Q: What does r2SCAN give for tetragonal TiTa3Mo2 (space group P4/mmm) (remark: metallic, and in good metals electrons carry most of the heat)?
A: The electronic thermal conductivity from the Wiedemann–Franz law at 300 K is 27 W m-1 K-1, the Pugh's ratio B/G is 3.17, the v_l is 4.70 km s⁻¹, the v_t is 2.22 km s⁻¹, the Debye sound velocity v_D is 2.50 km s⁻¹, the T_D is 289 K and the κ_L,min is 0.77 W m-1 K-1.